formula  case  functional  remark  energy to split into adsorbed clusters of 4 and 2 atoms [eV]
Rh_6/SiO2(101) (α-cristobalite, 2.4 OSiMe3 nm⁻², 2.4 OH nm⁻²)  most favorable adsorption geometry found, cluster unreacted with the surface  HSE06+D3(BJ)//r²SCAN+rVV10  the same calculation in r2SCAN+rVV10 missed its lab check; may include a change of the surface itself; an atom lies within the surface; includes a change of depth between the clusters; rests on an intact structure that is metastable against reacting with the surface  2.75
cluster of 6 Mn atoms on adsorbate-free Si(100) in the p(2×2) buckled-dimer reconstruction  most favorable adsorption geometry found, cluster unreacted with the surface  DFT (PBEsol)  the same calculation in r2SCAN+rVV10 missed its lab check; an atom lies within the surface; includes a change of depth between the clusters; the program warned about an electronic state; the flat form isn't level  1.49